[PET-OMAD-S (machine-learned potential)] TiVInC (space group P-3m1, #164): E_f = -0.59 eV atom⁻¹
[r2SCAN+rVV10] TlSnF3 (space group R-3) (remark: without LO-TO splitting): highest Γ-point phonon frequency = 426 cm^-1
[HSE06] Ba2AgP (space group R-3m, #166): θD from the mean sound velocity = 160.7 K
[PBEsol] K2Na2OSe (space group P4mm, #99), (100) in-plane biaxial strain of +0.8%: average volume per atom = 22.5 Å3/atom